At the DFT (r2SCAN) level, CdAlSbTe (Pmn21) shows a magnetic moment of 0.00 μB/atom.
At the hybrid DFT (HSE06) level, Zn4Fe4ScRh3O16 (C2/m) shows a ΔHf of -1.68 eV atom⁻¹.
At the DFT (r2SCAN) level, the (21-31) surface of Zr5Si3B (P63/mcm) shows a surface energy γ of 2.09 J/m^2.
According to the study of adsorption in BEEF-vdW (on RPBE's structures), the (101) surface of FeB-type LaCu has a Bayesian error estimate for the COOH adsorption energy (BEEF-vdW) of 0.33 eV, a BEEF-vdW ensemble standard deviation of E_ads(COOH) − E_ads(HCOO) of 0.23 eV and a Bayesian error estimate for the HCOO adsorption energy (BEEF-vdW) of 0.35 eV.